Simulation summary

Ag5Sn [R32]; PBEsol (remark: without LO-TO splitting); highest zone-center phonon: 166 cm-1
SrNi2In2 [I4/mmm]; PBEsol (remark: without LO-TO splitting); highest zone-center phonon: 228 cm-1
Mg2IrAl3 [R-3m]; SevenNet-l3i5 (machine-learned potential) (remark: without LO-TO splitting); highest zone-center phonon: 455 cm-1
BaSrMgAs2 [Cmc21]; MACE-MPA-0 (machine-learned potential) (remark: without LO-TO splitting); highest zone-center phonon: 240 cm-1
CaRu2Sb2 [I4/mmm], constrained to the LaRu2Sb2 lattice; r2SCAN (remark: without LO-TO splitting); highest zone-center phonon: 247 cm-1
HfIn2 [P4/mmm]; HSEsol (remark: without LO-TO splitting); highest zone-center phonon: 160 cm-1
ScGe2NbO8 [I-4m2]; r2SCAN (remark: without LO-TO splitting); highest zone-center phonon: 924 cm-1
Ba2HfO4 [I4/mmm]; PBEsol (remark: without LO-TO splitting); highest zone-center phonon: 541 cm-1
Cu3Sc3SiSe8 [P-4], ε_biax = -1.2% in the (001) plane; r2SCAN (remark: without LO-TO splitting); highest zone-center phonon: 405 cm-1
K2BeGeTe4 [I-4], ε_biax = +3% in the (001) plane; PBEsol (remark: without LO-TO splitting); highest zone-center phonon: 438 cm-1
Mg3Hg3S4Se2 [P3m1]; r2SCAN (remark: without LO-TO splitting); highest zone-center phonon: 378 cm-1
Cr5Ru3 [P4/mmm]; MACE-MPA-0 (machine-learned potential) (remark: without LO-TO splitting); highest zone-center phonon: 232 cm-1